Calculated properties

Q: What does HSE06 give for orthorhombic ordered BaS0.25Se0.75 (Cmmm)?
A: The computed smallest direct gap is 2.914 eV.

Task: estimate the PBEsol result for GaAsO4 (I-4) (remark: doubtful).
Answer: hole mass (harmonic mean over directions) 3.537 m_e